compound  space group  case  functional  result
Rb3BAs2  C2/c  (110) surface, 6.5 Å film  HSE06  average nearest-neighbor distance 2.590 angstrom; slab thickness between the outermost nuclei 4.679 angstrom; min. internuclear distance 1.862 angstrom
bismuth oxyselenide (Bi₂O₂Se)  C2/c, monoclinic  (001) surface, 8.6 Å film  HSE06  average nearest-neighbor distance 2.214 angstrom; slab thickness between the outermost nuclei 7.391 angstrom; min. internuclear distance 2.061 angstrom
delta-Zr₃Y₄O₁₂(101̄1) surface  -  9.6 Å film  HSE06  average nearest-neighbor distance 2.062 angstrom; slab thickness between the outermost nuclei 9.199 angstrom; min. internuclear distance 1.928 angstrom
GaMnGe(001) surface  I4/mmm, tetragonal  11.5 Å film  r²SCAN  average nearest-neighbor distance 2.611 angstrom; slab thickness between the outermost nuclei 9.642 angstrom; min. internuclear distance 2.487 angstrom
NiIr₂(001) surface  Pnma, orthorhombic  3.9 Å film  r²SCAN  average nearest-neighbor distance 2.498 angstrom; slab thickness between the outermost nuclei 2.452 angstrom; min. internuclear distance 2.447 angstrom
Al₃Cu₄W  -  (110)-cut slab, about 8 Å thick, with Ir for the outermost Al  PBEsol  average nearest-neighbor distance 2.505 angstrom; vertical height h between the lowest and highest atoms 6.422 angstrom; substituent–host nearest-neighbor distance in the film 2.517 angstrom
LiCrBr4  P2/m  sheet, 1 layer  r²SCAN+rVV10  average nearest-neighbor distance 2.530 angstrom; vertical height h between the lowest and highest atoms 2.901 angstrom; lattice parameter a 3.692 angstrom; cell length b 6.537 angstrom
Sr₄Sb₂N(100) surface  I4/mmm, tetragonal  12.6 Å film  r²SCAN  average nearest-neighbor distance 2.836 angstrom; slab thickness between the outermost nuclei 10.35 angstrom; min. internuclear distance 2.505 angstrom
MgAg2GeSe4  I-4  (100) surface, 11.9 Å film  PBEsol  average nearest-neighbor distance 2.434 angstrom; slab thickness between the outermost nuclei 11.85 angstrom; min. internuclear distance 2.286 angstrom
MoW(111) surface  Fd3̄m, cubic  14.5 Å film  r²SCAN  average nearest-neighbor distance 2.629 angstrom; slab thickness between the outermost nuclei 13.12 angstrom; min. internuclear distance 2.474 angstrom
MgPb2S3  P-3m1  (11-20) surface, 12.0 Å film  HSE06  average nearest-neighbor distance 2.604 angstrom; slab thickness between the outermost nuclei 11.09 angstrom; min. internuclear distance 2.439 angstrom
Ni₃IrB₂  -  (100)-cut slab, about 11 Å thick ({111} on the underlying cubic axes), with Co for the outermost Ir  PBEsol  average nearest-neighbor distance 2.054 angstrom; vertical height h between the lowest and highest atoms 9.567 angstrom; substituent–host nearest-neighbor distance in the film 2.077 angstrom
Ti2Te3  C2/m  (100) surface, 12.0 Å film  r²SCAN  average nearest-neighbor distance 2.740 angstrom; slab thickness between the outermost nuclei 9.977 angstrom; min. internuclear distance 2.640 angstrom
CuAuBa₂(112̄0) surface  R3m, rhombohedral  11.4 Å film  r²SCAN  average nearest-neighbor distance 2.951 angstrom; slab thickness between the outermost nuclei 9.184 angstrom; min. internuclear distance 2.593 angstrom
Al₆CuNiPt₂(010) surface  Cm, monoclinic  4.1 Å film  r²SCAN  average nearest-neighbor distance 2.469 angstrom; slab thickness between the outermost nuclei 2.134 angstrom; min. internuclear distance 2.409 angstrom
Ag2Se  Pnma  (100) surface, 10.5 Å film  PBEsol  average nearest-neighbor distance 2.581 angstrom; slab thickness between the outermost nuclei 9.154 angstrom; min. internuclear distance 2.528 angstrom